| crystal | space group | system | functional | remark | result |
|---|---|---|---|---|---|
| TaPt3Ni | C2/c | (001) surface, 6.7 Å film | DFT-r2SCAN | - | DOS near E_F (about ±0.2 eV) 0.855 states/eV per atom |
| Sc4PtNi2Au | R-3m | (10-10) surface plane, 5.3 Å thin film | DFT-PBEsol | - | DOS near E_F (about ±0.2 eV) 0.806 states/eV per atom |
| CaScTiPt2 | I-4m2 | (100) surface, 8.7 Å film | DFT (LDA) | - | DOS near E_F (about ±0.2 eV) 1.195 states/eV per atom |
| BaPd2InAl | P4/nmm | (100) surface plane, 9.1 Å thin film | r²SCAN+rVV10 | - | DOS near E_F (about ±0.2 eV) 0.593 states/eV per atom |
| V4WIr5 | P4/mmm | (110) surface plane, 7.7 Å thin film | DFT-PBEsol | - | DOS near E_F (about ±0.2 eV) 1.232 states/eV per atom |
| Sc4Co2Cu | R-3m | (0001) surface plane, 7.0 Å thin film | r²SCAN+rVV10 | - | DOS near E_F (about ±0.2 eV) 0.915 states/eV per atom |
| NiAg2Al5 | R3m | (11-20) surface, 5.7 Å film | DFT-r2SCAN | doubtful: the cells may differ in a second way, such as a distortion that only some of them made, so their differences needn't come from the stated change | DOS near E_F (about ±0.2 eV) 0.469 states/eV per atom |
| Mn3B2 | P4/mbm | (101) surface plane, 3.8 Å thin film | DFT-r2SCAN | - | DOS near E_F (about ±0.2 eV) 0.633 states/eV per atom; near-E_F spin polarization 4.63 %; largest on-site spin moment 3.516 μB |
| AuInSb | F-43m | - | r²SCAN+SOC | - | DOS near E_F (about ±0.2 eV) 0.513 states/eV per atom; mean carrier speed at the Fermi energy 8.044 10⁵ m/s |
| V4N3 | I4/mmm | - | HISS | - | DOS near E_F (about ±0.2 eV) 0.330 states/eV per atom |
| MoFe2Pt3 | P4/mmm | (110) surface plane, 7.6 Å thin film | DFT-r2SCAN | - | DOS near E_F (about ±0.2 eV) 0.787 states/eV per atom; near-E_F spin polarization -39.05 %; largest on-site spin moment 3.408 μB |
| Mg2PdAu8 | C2/m | (001) surface plane, 18.6 Å thin film | DFT-HSE06 | - | DOS near E_F (about ±0.2 eV) 0.256 states/eV per atom |
| MoNi5 | Cmmm | (100) surface plane, 3.6 Å thin film | DFT-PBEsol | - | DOS near E_F (about ±0.2 eV) 1.510 states/eV per atom |
| Ba2PdGe | R3m | (11-20) surface, 9.0 Å film | DFT-PBEsol | - | DOS near E_F (about ±0.2 eV) 0.845 states/eV per atom |
| MgAl2B6 | - | slab cut parallel to the (10-10) plane, ~14 Å thick ({11-20} of the parent hexagonal lattice) | DFT-PBEsol | - | DOS near E_F (about ±0.2 eV) 0.155 states/eV per atom |
| TiNbSi4 | F222 | (110) surface plane, 8.3 Å thin film | DFT-PBEsol | - | DOS near E_F (about ±0.2 eV) 0.475 states/eV per atom |